First-principles data

We ran HSE06 on SrCd(CN2)2 (space group R-3m) and found that its theoretical least direct gap is 4.12 eV, its density is 3.83 g/cm³ and its energy above competing phases is 80 meV/atom.

When K2Al4SnTe8 (space group C2) is calculated with HSE06, the theoretical least direct gap is 2.34 eV and the theoretical band gap with spin-orbit coupling is 1.92 eV.

When γ′-GaSe (space group R-3m) is calculated with HSE06+D3, the theoretical least direct gap is 1.67 eV, the theoretical band gap with spin-orbit coupling is 1.65 eV, the density is 5.19 g/cm³ and the energy above competing phases is 5 meV/atom. Experimentally, GaSe (hexagonal layered) has a smallest direct gap of 2.2 eV. Experimentally, GaSe (hexagonal, P63/mmc) has a density of 5.03 g/cm³. Experimentally, GaSe (phase not stated) has a band gap of 2.01 eV.

When orthorhombic SnSr2 (space group Pnma) is calculated with HSE06, the theoretical least direct gap is 0.59 eV.

We ran HSE06 on AsTe2 (space group C2) and found that its theoretical least direct gap is 0.67 eV.

When monoclinic HfO6P2 (space group P21) is calculated with HSE06, the theoretical least direct gap is 6.58 eV and the theoretical band gap with spin-orbit coupling is 6.44 eV.

We ran HSE06 on orthorhombic Ga2P4SnZn (space group Pmn21) and found that its theoretical least direct gap is 1.88 eV and its theoretical band gap with spin-orbit coupling is 1.78 eV.

We ran r2SCANh on monoclinic O6PoTi2 (space group C2) and found that its theoretical least direct gap is 3.40 eV, its theoretical band gap with spin-orbit coupling is 2.36 eV, its density is 5.92 g/cm³ and its energy above competing phases is 3 meV/atom.